First-principles data

CuGeO$_3$ (R-3, #148), copper vacancy (V$_\text{Cu}$) diffusion, ion charge: 2, path: the easiest
functional: HSE06 on a learned potential's paths
E$_{mig}$: 2.00 eV